Calculated properties

monoclinic ZnSnO3 in #12 by PBE → lowest Γ-point phonon frequency excluding acoustic modes (imaginary reported as negative) 71.73 1/cm